DFT results

According to r2SCAN+rVV10//rev-vdW-DF2, the reaction NH2* + O* → NH* + OH* on the Mo(111) surface (remark: not checked against measurements) has a reaction energy (each species adsorbed separately) of 0.36 eV.
According to rev-vdW-DF2, the reaction cyclo[CH(CH(CH3)2)CH2CH2CH(CH3)CH2CH2]* → cyclo[C(CH(CH3)2)CH2CH2CH(CH3)CH2CH2]* + H* on Ru(10-11) (remark: not checked against measurements) has a reaction energy (each species adsorbed separately) of 0.06 eV.